Crystal & Space group & experiment & Functional & Result \\
\hline
MoO3 & P4/nmm & MoO3 (Pnma): Debye temperature 340 K (calorimetric, specific heat) & r²SCAN & Pugh's ratio B/G 1.46; compressional wave velocity 6.96 km s⁻¹; transverse speed of sound 4.16 km s⁻¹; average speed of sound 4.61 km s⁻¹; Debye temperature T$_D$ 566 K; lower limit of lattice thermal conductivity 1.4 W/(m K) \\
RhBa$_4$NBr$_2$ & P2/m & - & r²SCAN+rVV10 & occupation n_4p per Br atom 5.7; occupied Br 4p band centre relative to the VBM -4.36 eV \\
lanthanum bismuth tin oxide (LaBiSnO$_6$) & P$\bar{3}$1c & - & r²SCAN & Pugh's ratio B/G 2.51; compressional wave velocity 5.33 km s⁻¹; transverse speed of sound 2.72 km s⁻¹; average speed of sound 3.05 km s⁻¹; Debye temperature T$_D$ 368 K; lower limit of lattice thermal conductivity 0.98 W/(m K) \\
La-Pd-Ga compound La$_4$Pd$_2$Ga$_5$ & P2/m & - & r²SCAN & free-carrier plasma frequency 3.41 eV; RMS Fermi velocity 4.04 ×10⁵ m/s; resistivity–mean free path product (ρλ) 18.1 ×10⁻¹⁶ Ω m²; minimum plasma frequency 2.45 eV; ħω_p (max) 4.47 eV; ρλ along the most favorable axis 11.2 ×10⁻¹⁶ Ω m² \\
Y$_4$As$_2$PS & P2/m & - & r²SCAN & Y–P nearest-neighbor distance 2.83 Å; Y–As nearest-neighbor distance 2.85 Å; Y–S nearest-neighbor distance 2.86 Å \\
VCuZn6 & P4/mmm & - & r²SCAN & free-carrier plasma frequency 3.48 eV; RMS Fermi velocity 3.93 ×10⁵ m/s; resistivity–mean free path product (ρλ) 17.5 ×10⁻¹⁶ Ω m²; minimum plasma frequency 3.39 eV; ħω_p (max) 3.53 eV; ρλ along the most favorable axis 16.5 ×10⁻¹⁶ Ω m² \\
copper tin oxide (Cu$_6$SnO$_8$) & Fm$\bar{3}$m & - & r²SCAN+U & net spin moment 0.00 μB/atom \\
calcium scandium gallium oxide (Ca$_2$ScGaO) & P4/mmm & - & r²SCAN & average volume per atom 19.6 Å³ per atom \\
Sr-Sc-Ga compound SrSc$_2$Ga$_4$ & Immm & - & r²SCAN & free-carrier plasma frequency 2.94 eV; RMS Fermi velocity 3.69 ×10⁵ m/s; resistivity–mean free path product (ρλ) 22.4 ×10⁻¹⁶ Ω m²; minimum plasma frequency 1.96 eV; ħω_p (max) 3.68 eV; ρλ along the most favorable axis 14.5 ×10⁻¹⁶ Ω m² \\
rubidium sodium copper iodide (RbNaCu$_2$I$_4$) & I222 & - & r²SCAN+rVV10 shifted to the HSE06 gap & refractive index along the a axis at 589 nm 2.01; index of refraction along b at a wavelength of 589 nm 1.97; refractive index at 589 nm for light polarized along c 1.96 \\
Y-Rh-Zn compound Y$_2$RhZn & P4/mmm & - & r²SCAN & free-carrier plasma frequency 5.19 eV; RMS Fermi velocity 6.17 ×10⁵ m/s; resistivity–mean free path product (ρλ) 11.6 ×10⁻¹⁶ Ω m²; minimum plasma frequency 4.59 eV; ħω_p (max) 5.47 eV; ρλ along the most favorable axis 10.5 ×10⁻¹⁶ Ω m² \\
V4InGeN2 & P-6m2 & - & r²SCAN & In-site V$_{zz}$ -23.1 ×10²¹ V/m²; η$_Q$(In) 0.00; unsigned quadrupole coupling constant (QCC) of In 431 MHz; frequency of the uppermost In NQR line 71.8 MHz; Ge-site V$_{zz}$ -19.7 ×10²¹ V/m²; η$_Q$(Ge) 0.00 \\